formula & symmetry & system & method & density of states within about 0.2 eV of the Fermi energy [states/eV per atom] \\
\hline
CdBa$_{2}$GeO$_{5}$ & Pmm2 & at 6 GPa & revPBE & 0.166 \\